Simulation summary

w-aluminum nitride, molybdenum atom occupying an aluminum lattice site (MoAl), charge +2, spin 1/2, about Cs symmetry, nucleus: Al with 4 N at 1.86 to 1.96 Å, 3.08 Å from the atom with the most spin, mean of 2 alike by HSE06 => ²⁷Al CQ 9.82 MHz, asymmetry parameter of the electric-field-gradient (EFG) tensor 0.41, net spin within the atom's Voronoi cell 0.007 electrons, s contribution to the site's PAW-sphere spin magnetisation 0.003 electrons, atomic p spin population ρp (PAW sphere) 0.003 electrons, d-orbital spin population in the atom's PAW sphere 0.001 electrons